Calculated properties

Q: What does transition-state theory on optB88-vdW//r²SCAN+rVV10 give for methoxo(methyl)bis(methylcyclopentadienyl)hafnium adsorbed on AlN(0001) with 3/4 ML NH$_{2}$ and 1/4 ML NH$_{3}$ on the top-layer Al atoms (1.00 nm² surface unit cell) (remark: not checked against measurements; the polar slab has an unscreened field)?
A: The Arrhenius desorption activation energy of the intact molecule at 250 °C is 0.94 eV, the log10 of the rate coefficient for molecular desorption in s⁻¹ at 150 °C is 6.9, the log10 of the rate coefficient for molecular desorption in s⁻¹ at 250 °C is 9.1, the log10 of the rate coefficient for molecular desorption in s⁻¹ at 350 °C is 10.5 and the log10 of the rate coefficient for molecular desorption in s⁻¹ at 450 °C is 11.5.